DFT results

amorphous InGaZnO4 of low density (4.75 g/cm³), O atom (bonded to 2 Ga and 1 Zn; 2.67 Å from the defect) at interstitial H (charge +1; as a hydroxyl; nearest metals In at 2.6 Å, In at 2.6 Å, Ga at 2.8 Å, Zn at 3.4 Å and In at 3.5 Å) by DFT (r2SCAN) (remark: such values missed their lab check; a learned potential made the glass) -> quadrupole coupling C_Q of ¹⁷O 5.17 MHz, field-gradient asymmetry η 0.29
a-In–Ga–Zn–O with cation ratio In:Ga:Zn = 5:1:6, O atom (bonded to 3 In and 1 Zn; to 4 In and 1 Zn without the defect; 3.54 Å from the defect) at an O vacancy (charge 0; the missing O was bonded to 4 In; nearest metals In at 1.5 Å, In at 2.1 Å, In at 2.2 Å, In at 2.6 Å and Zn at 3.7 Å) by LAK on r2SCAN geometries (remark: such values missed their lab check; a learned potential made the glass) -> quadrupole coupling C_Q of ¹⁷O 1.58 MHz
amorphous In-Ga oxide (In:Ga = 1:5), O atom (bonded to 3 Ga at 1.80 to 1.98 Å), defect-free, quenched sample 1 by r2SCAN with semicore states (remark: such values missed their lab check; a learned potential made the glass) -> quadrupole coupling C_Q of ¹⁷O 5.37 MHz
amorphous oxide of Ga and Zn in the atomic ratio 5:1, O atom (bonded to 2 Ga and 1 Zn; to 3 Ga and 1 Zn without the defect; 2.90 Å from the defect) at an O vacancy (charge 0; the missing O was bonded to 3 Ga; nearest metals Ga at 1.4 Å, Ga at 1.5 Å, Ga at 2.1 Å, Ga at 3.2 Å and Ga at 3.3 Å) by DFT (r2SCAN) (remark: such values missed their lab check; a learned potential made the glass) -> quadrupole coupling C_Q of ¹⁷O 3.47 MHz, field-gradient asymmetry η 0.52
amorphous In-Ga-Zn oxide (In:Ga:Zn = 3:1:2), O atom (bonded to 1 In, 1 Ga and 1 Zn at 1.85 to 2.06 Å), defect-free, quenched sample 3 by HSE06 on r2SCAN geometries (remark: such values missed their lab check; a learned potential made the glass) -> quadrupole coupling C_Q of ¹⁷O 5.38 MHz
a-In–Ga–Zn–O with cation ratio In:Ga:Zn = 3:1:1, O atom (bonded to 4 In at 2.14 to 2.28 Å), pristine, quenched model 2 by HSE06 on r2SCAN geometries (remark: such values missed their lab check; a learned potential made the glass) -> quadrupole coupling C_Q of ¹⁷O 2.34 MHz
amorphous oxide of Ga and Zn in the atomic ratio 1:2, O atom (bonded to 1 Ga and 3 Zn; 3.95 Å from the defect) at interstitial H (charge -1; as H on metal; nearest metals Zn at 1.6 Å, Zn at 1.8 Å, Ga at 2.8 Å, Ga at 2.9 Å and Ga at 3.1 Å) by LAK on r2SCAN geometries (remark: such values missed their lab check; a learned potential made the glass; usually not the lowest form at this charge) -> quadrupole coupling C_Q of ¹⁷O -2.69 MHz
a-In–Ga–Zn–O with cation ratio In:Ga:Zn = 2:1:1, O atom (bonded to 1 In, 1 Ga and 1 Zn; 2.94 Å from the defect) at an O vacancy holding one H (charge -1; as H on metal; the missing O was bonded to 2 In and 2 Zn; nearest metals Zn at 1.5 Å, Zn at 2.1 Å, In at 2.5 Å, In at 2.5 Å and In at 2.9 Å) by DFT (r2SCAN) (remark: such values missed their lab check; a learned potential made the glass; it may ionize in a larger cell; metals trap two of the electrons, and in HSE06 such forms are almost never as stable as charge +1; includes a lasting rearrangement of the glass) -> quadrupole coupling C_Q of ¹⁷O 5.25 MHz, field-gradient asymmetry η 0.41
a-In–Ga–Zn–O with cation ratio In:Ga:Zn = 1:3:2, O atom (neighbours Ga at 1.83 Å (which has 4 O), In at 2.16 Å (5 O), In at 2.30 Å (5 O), In at 2.55 Å (4 O); 2.75 Å from the defect) at an O vacancy holding one H (charge -1; as H on metal; the missing O was bonded to 2 In, 1 Ga and 1 Zn; nearest metals Ga at 1.8 Å, In at 1.9 Å, Zn at 2.6 Å, In at 3.0 Å and Ga at 3.6 Å) by HSE06 on r2SCAN geometries (remark: such values missed their lab check; a learned potential made the glass; it may ionize in a larger cell; metals trap two of the electrons, and in HSE06 such forms are almost never as stable as charge +1) -> quadrupole coupling C_Q of ¹⁷O -2.86 MHz, field-gradient asymmetry η 0.58
amorphous In-Ga-Zn oxide (In:Ga:Zn = 2:1:3), O atom (bonded to 1 In, 1 Ga and 2 Zn at 1.87 to 2.45 Å), defect-free, quenched sample 2 by LAK on r2SCAN geometries (remark: such values missed their lab check; a learned potential made the glass; the sign means little, as η is near 1) -> quadrupole coupling C_Q of ¹⁷O -4.21 MHz
amorphous In2O3, O atom (bonded to 4 In at 2.08 to 2.25 Å), pristine, quenched model 1 by DFT (r2SCAN) (remark: such values missed their lab check; a learned potential made the glass; the sign means little, as η is near 1) -> quadrupole coupling C_Q of ¹⁷O 1.29 MHz, field-gradient asymmetry η 0.91
amorphous In-Ga-Zn oxide (In:Ga:Zn = 1:3:6), O atom (bonded to 4 Zn at 1.91 to 2.02 Å), defect-free, quenched sample 3 by HSE06 on r2SCAN geometries (remark: such values missed their lab check; a learned potential made the glass) -> quadrupole coupling C_Q of ¹⁷O -1.85 MHz